Computed values

We ran r²SCAN on Mn substituting for Al (12-fold site) in Fe5Al8 (I-43m) (1 in 16) (remark: doubtful) and found that its net spin magnetic moment per cell is 21.33 μ_B.
When Cl substituting for O (6-fold site) in BaSr2MgSi2O8 (P-3m1) (1 in 24) is calculated with r²SCAN, the net spin magnetic moment per cell is 1 μ_B and the largest atomic spin magnetic moment is 0.085 μ_B.
When As substituting for Se in InGa3Te3Se (P3m1) (1 in 4) is calculated with rev-vdW-DF2 (remark: doubtful: the moment doesn't fit the electron count, so bands are partly filled on this k-mesh), the net spin magnetic moment per cell is 0.520 μ_B and the largest atomic spin magnetic moment is 0.036 μ_B.
When a neutral As-on-Cl antisite (site 3 of 3) in Zn3AsCl3 (Pm) (28-atom cell) is calculated with r²SCAN (remark: doubtful: the moment doesn't fit the electron count, so bands are partly filled on this k-mesh), the net spin magnetic moment per cell is 1.685 μ_B and the largest atomic spin magnetic moment is 0.492 μ_B.
We ran r²SCAN on a neutral aluminum vacancy (site 2 of 3) in In4Al3P7 (R3m) (cell size N_atoms = 42) (remark: doubtful: the moment doesn't fit the electron count, so bands are partly filled on this k-mesh) and found that its net spin magnetic moment per cell is 0.875 μ_B and its largest atomic spin magnetic moment is 0.094 μ_B.
We ran PBEsol+D3(BJ) on a neutral interstitial hydrogen atom in bromine monochloride (BrCl) (Cmcm) (cell size N_atoms = 32) and found that its net spin magnetic moment per cell is 1.002 μ_B and its largest atomic spin magnetic moment is 0.194 μ_B.
We ran r2SCAN+rVV10 on a substitutional sulfur impurity at the oxygen site (site 3 of 3) in KFeTi2O6 (C2/c) (site fraction 1/24) (remark: not the ground state) and found that its net spin magnetic moment per cell is 20 μ_B and its largest atomic spin magnetic moment is 3.806 μ_B.
When a substitutional iron impurity at the palladium site (site 2 of 3) in RhPd3Te6 (R3) (site fraction 1/12) is calculated with HSE, the net spin magnetic moment per cell is 3.436 μ_B and the largest atomic spin magnetic moment is 2.754 μ_B.
We ran r2SCAN+rVV10 on Pb substituting for Bi in SrBi2S4 (R-3m) (1 in 8) and found that its net spin magnetic moment per cell is 0.982 μ_B and its largest atomic spin magnetic moment is 0.136 μ_B.
When a neutral Rh vacancy in FeRh2Pt (P4/mmm) (32-atom cell) is calculated with GGA-PBEsol (remark: doubtful), the net spin magnetic moment per cell is 30.75 μ_B.
We ran r2SCAN+D3(BJ) on Sb substituting for Te in WMo3Se6Te2 (Pmm2) (1 in 4) (remark: doubtful: the moment doesn't fit the electron count, so bands are partly filled on this k-mesh) and found that its net spin magnetic moment per cell is 0.896 μ_B and its largest atomic spin magnetic moment is 0.151 μ_B.
When P substituting for Zn in ZnGeO3 (Pnma) (25% P) is calculated with HSE, the net spin magnetic moment per cell is 1 μ_B and the largest atomic spin magnetic moment is 0.326 μ_B.